DFT results

## Al$_{2}$InP$_{3}$ (space group Cc)
DFT-HSE06 results
cell volume per atom: 22.1 Å3/atom